Calculated properties

When the Zr(NH₂)₂⁺ + Cl + 2e⁻ channel in electron ionization of gaseous ZrCl(NH₂)₂ is calculated with PBE0-D3(BJ)//ωB97X-D3(BJ) (remark: not checked against measurements), the thermochemical threshold energy at 0 K is 11.40 eV.

When the gas-phase dissociative ionization e⁻ + SiMe3(OPh) → SiMe2(OPh) + CH3⁺ + 2 e⁻ is calculated with r²SCAN-D4//ωB97X-D3(BJ) (remark: not checked against measurements), the thermochemical threshold energy at 0 K is 13.81 eV.